DFT results

At the HISS level, an O vacancy near the interface of HfO2/SiO2 on Si(110) (2.0 Å into the amorphous SiO2 from interface 3, the second interface of SiO2 with HfO2, total charge +1, reaction: H in the O vacancy → the vacancy + H on a nearby anion) (remark: one path at one site in one model; the products have a lower arrangement; not checked against measurements) shows a reverse barrier of 0.47 eV and a ΔE = E_final − E_initial of 2.43 eV. According to ωB97M-V/C-PCM//B3LYP-D4, the aqueous cleavage of the Si-Si bond of Si(OH)3-SiH2PH2 (a cluster model of phosphorus-doped silicon) by F⁻ (3 further explicit waters, etchant at 1 mol/L, associative path) (remark: this method missed its lab check; the change with temperature is unreliable) has a base-10 logarithm of the per-bond Eyring rate in s⁻¹ at 80 °C and an etchant concentration of 1 mol L⁻¹ of 6.3.